Calculated properties

Q: What does r2SCAN+rVV10 shifted to the HSE06 gap give for C10H8CdN6S2 (space group Cmce, orthorhombic)?
A: The absorption threshold for vertical transitions at α = 1 μm⁻¹ is 3.35 eV, the calculated optical absorption onset relative to E_g is 0.20 eV, the absorption threshold for vertical transitions at α = 10 μm⁻¹ is 5.49 eV, the linear absorption coefficient (direct transitions, 589 nm) is 0.00 per μm and the limiting efficiency of a 0.5-micrometre-thick solar cell based on the direct absorption spectrum is 1.6 %.